According to DFT-PBEsol, Na3AsS4 (Pmn21) (remark: doubtful) has a hole conductivity effective mass (directional harmonic mean) of 2.849 m_0.